C2 Co1 N2 S1 Se1 (No. 8) by optB86b-vdW => maximum local spin moment 0.873 Bohr magnetons
Ca4 La1 Mg1 (No. 123) by SevenNet-0 (machine-learned potential) (remark: without LO-TO splitting) => highest-frequency Γ mode without LO–TO splitting 169 cm-1
VHf2S2Se4 (C2) by BEEF-vdW => net magnetization 0.1 μB/atom
CuAl3As2S2 (P-4m2) by MACE-MPA-0 (machine-learned potential) => frequency of the lowest Γ-point optical mode (negative values denote imaginary frequencies) 66.87 cm-1
Ir3 Sn1 V2 (No. 123) by MACE-MPA-0 (machine-learned potential) => ΔE_f -0.3 eV/atom
Mo5 Sc1 (No. 65) by DFT-PBEsol => cell volume per atom 16 Å3/atom
CaAg3Zn2 (Cmmm) by DFT-PBEsol => average DOS within approximately ±0.2 eV of the Fermi level 0.440 states/eV per atom, G_Hill 32.10 GPa, VRH Young's modulus 85.09 GPa, polarization-averaged intraband plasma energy 6.989 eV, ρ_0λ averaged over transport directions 9.527 10⁻¹⁶ Ω m², ν_VRH 0.325
Nb1 Pt4 (No. 87) by SevenNet-l3i5 (machine-learned potential) (remark: without LO-TO splitting) => highest-frequency Γ mode without LO–TO splitting 156 cm-1
hcp aluminium by vdW-DF3-opt1 => calculated band gap E_g 0.0 eV; vs experiment: Al (phase not stated): band gap = 0 eV (a metal, no gap)
Al5 As6 Bi1 In2 (No. 160) by r2SCAN+SOC (remark: doubtful: it includes the strain energy of another functional's geometry) => ΔE_f -0.4 eV/atom
V6Mo3MnCr2 (Cmmm) by hybrid DFT (HSE06) => ΔE_f 0.2 eV/atom
D03 Fe₃Ga, applied [001]–[110] shear of +6.75% by DFT-PBEsol => net magnetization 1.5 μB/atom
ordered BaS₀.₅Te₀.₅ (No. 160) by AM05 => calculated minimum direct energy gap 2.154 eV
Ge2 Ir1 (No. 225) by PET-OMat-S (machine-learned potential) => cell volume per atom 18 Å3/atom
CoSb3 (Im-3), at 0.5 GPa by TASK => calculated minimum direct energy gap 0.561 eV; vs experiment: CoSb3 (skutterudite, Im-3) at ambient pressure: band gap = 0.23 eV
N1 P1 Sc2 (No. 123), pressure: 3 GPa by hybrid DFT (HSE06) => cell volume per atom 15 Å3/atom